{"compound": "TaFeIrZn", "space_group": "F-43m, no. 216", "method": "DFT (r2SCAN)", "slope of ln(magnetic moment) vs. ln(volume)": 2.13, "incompressibility K [GPa]": 201}